Computed values

Q: What does r2SCAN+U give for RuV<sub>2</sub>O<sub>6</sub> in P4<sub>2</sub>/mnm?
A: The density is 5.46 g/cm³ and the energy above competing phases is 26 meV/atom.

Task: estimate the r2SCAN+rVV10 result for Te2S3 in C2.
Answer: density 4.10 g/cm³, energy above competing phases 70 meV/atom and cohesive energy 2.78 eV/atom

Task: estimate the r2SCAN+rVV10 result for Be2AsN3 in Cmc21.
Answer: density 4.37 g/cm³, energy above competing phases -38 meV/atom and cohesive energy 4.95 eV/atom

Task: estimate the r2SCAN result for LaV2Ag in Cmcm.
Answer: density 6.79 g/cm³, energy above competing phases 60 meV/atom, cohesive energy 4.11 eV/atom and states at Fermi level 0.98 per eV per atom

Task: estimate the r2SCAN result for Nb<sub>12</sub>CrGa<sub>5</sub>C<sub>6</sub> in P-62m.
Answer: density 7.56 g/cm³, energy above competing phases 50 meV/atom, cohesive energy 6.39 eV/atom and states at Fermi level 0.40 per eV per atom

Q: What does r2SCAN give for VMnCoGa in F-43m?
A: The density is 7.93 g/cm³, the energy above competing phases is 121 meV/atom, the cohesive energy is 4.06 eV/atom and the states at Fermi level is 0.44 per eV per atom.

Task: estimate the r2SCAN+U result for SrMn<sub>3</sub>O<sub>4</sub> in Pnma.
Answer: density 5.31 g/cm³ and energy above competing phases 44 meV/atom

Q: What does r2SCAN+rVV10 give for ScSiBi<sub>4</sub> in C2/m?
A: The density is 8.34 g/cm³, the energy above competing phases is 65 meV/atom, the cohesive energy is 3.43 eV/atom and the states at Fermi level is 0.28 per eV per atom.

Q: What does r2SCAN give for HfSn3 in P2/m?
A: The density is 8.38 g/cm³, the energy above competing phases is 52 meV/atom, the cohesive energy is 4.18 eV/atom and the states at Fermi level is 0.35 per eV per atom.

Q: What does r2SCAN+rVV10 give for GeS<sub>3</sub> in C2?
A: The density is 2.89 g/cm³, the energy above competing phases is 14 meV/atom and the cohesive energy is 3.61 eV/atom.
As measured, GeS3 (amorphous) has a density of 2.5 g/cm³.

Q: What does r2SCAN+U give for Cs<sub>8</sub>Cu<sub>6</sub>MnF<sub>30</sub> in Fm-3m?
A: The density is 2.01 g/cm³ and the energy above competing phases is 103 meV/atom.

Q: What does r2SCAN+rVV10 give for Li<sub>2</sub>YbGeTe<sub>4</sub> in I-42m?
A: The density is 5.64 g/cm³, the energy above competing phases is 81 meV/atom and the cohesive energy is 3.31 eV/atom.

Task: estimate the r2SCAN+rVV10 result for Cs<sub>10</sub>Rb<sub>2</sub>TiPb<sub>5</sub>Sn<sub>3</sub>S<sub>4</sub> in P1.
Answer: density 4.67 g/cm³, energy above competing phases 46 meV/atom and cohesive energy 2.89 eV/atom

Q: What does r2SCAN give for Ba<sub>3</sub>Zn<sub>2</sub>O<sub>5</sub> in Pbcn?
A: The density is 5.94 g/cm³, the energy above competing phases is 45 meV/atom and the cohesive energy is 4.66 eV/atom.

Task: estimate the r2SCAN result for BaMn<sub>3</sub>Se<sub>4</sub> in Cmc2<sub>1</sub>.
Answer: density 4.60 g/cm³, energy above competing phases 41 meV/atom and cohesive energy 4.00 eV/atom

Task: estimate the r2SCAN result for Zr<sub>2</sub>GeN<sub>4</sub> in P2<sub>1</sub>2<sub>1</sub>2<sub>1</sub>.
Answer: density 5.77 g/cm³ and cohesive energy 6.13 eV/atom

Task: estimate the r2SCAN+U result for MnF4 in I41md.
Answer: density 3.81 g/cm³ and energy above competing phases -103 meV/atom

Task: estimate the r2SCAN result for tungsten dioxide in Pbcn.
Answer: density 10.97 g/cm³, cohesive energy 6.60 eV/atom and states at Fermi level 0.169 per eV per atom
When WO2 (P21/c) is measured, the cohesive energy is 6.71 eV per atom (heats of formation). When WO2 (monoclinic, P21/c) is measured, the density is 10.8 g/cm³ (298 K).

Task: estimate the r2SCAN+U result for molybdenum pentoxide in Cccm.
Answer: density 3.29 g/cm³ and energy above competing phases 74 meV/atom

Q: What does r2SCAN give for AuBO<sub>2</sub> in P2<sub>1</sub>?
A: The density is 9.16 g/cm³, the energy above competing phases is 52 meV/atom, the cohesive energy is 5.39 eV/atom and the states at Fermi level is 0.10 per eV per atom.

Q: What does r2SCAN+rVV10 give for Sn2MoTe5 in P-3m1?
A: The density is 6.66 g/cm³, the energy above competing phases is 123 meV/atom, the cohesive energy is 3.32 eV/atom and the states at Fermi level is 0.55 per eV per atom.

Q: What does r2SCAN+U give for Mn<sub>2</sub>AlO<sub>2</sub>F<sub>3</sub> in P-1?
A: The density is 3.75 g/cm³ and the energy above competing phases is 73 meV/atom.

Q: What does r2SCAN give for ordered Sn<sub>0.8</sub>Si<sub>0.2</sub> in P-3?
A: The density is 5.24 g/cm³, the energy above competing phases is 86 meV/atom, the cohesive energy is 3.46 eV/atom and the states at Fermi level is 0.12 per eV per atom.

Q: What does r2SCAN give for lithium pertechnetate in P2<sub>1</sub>/c?
A: The density is 3.35 g/cm³, the energy above competing phases is -168 meV/atom and the cohesive energy is 4.99 eV/atom.

Q: What does r2SCAN+rVV10 give for phosphorus pentasulfide in R3?
A: The density is 1.77 g/cm³, the energy above competing phases is 29 meV/atom and the cohesive energy is 3.39 eV/atom.
In the lab, P4S10 (P-1) shows a density of 2.09 g/cm³ (290 K, triclinic).

Q: What does r2SCAN+U give for TlAgRhMo<sub>2</sub>O<sub>3</sub>(PO<sub>4</sub>)<sub>3</sub> in P2<sub>1</sub>/m?
A: The density is 5.10 g/cm³ and the energy above competing phases is 54 meV/atom.

Task: estimate the r2SCAN+rVV10 result for Cr<sub>4</sub>Sb<sub>2</sub>P<sub>3</sub> in P2<sub>1</sub>/m.
Answer: density 5.84 g/cm³, energy above competing phases 86 meV/atom, cohesive energy 3.81 eV/atom and states at Fermi level 0.36 per eV per atom

Task: estimate the r2SCAN result for Ni2In-type calcium fluoride.
Answer: density 3.60 g/cm³, energy above competing phases 191 meV/atom and cohesive energy 5.33 eV/atom
As measured, CaF2 (CaF2 type, Fm-3m) has a density of 3.18 g/cm³. As measured, CaF2 (Fm-3m) has a cohesive energy of 5.36 eV per atom (heats of formation).

Task: estimate the r2SCAN+rVV10 result for PNTe in Cmce.
Answer: density 4.50 g/cm³, energy above competing phases 230 meV/atom, cohesive energy 3.63 eV/atom and states at Fermi level 0.03 per eV per atom

Task: estimate the r2SCAN result for Y2Zr5O13 in P1.
Answer: density 5.81 g/cm³, energy above competing phases 7 meV/atom and cohesive energy 7.48 eV/atom

Task: estimate the r2SCAN result for LuScVFe3 in P63mc.
Answer: density 7.65 g/cm³, energy above competing phases 39 meV/atom, cohesive energy 4.58 eV/atom and states at Fermi level 0.72 per eV per atom

Q: What does r2SCAN+rVV10 give for YMg<sub>3</sub>AsP<sub>2</sub> in P-3m1?
A: The density is 3.14 g/cm³, the energy above competing phases is 48 meV/atom and the cohesive energy is 3.91 eV/atom.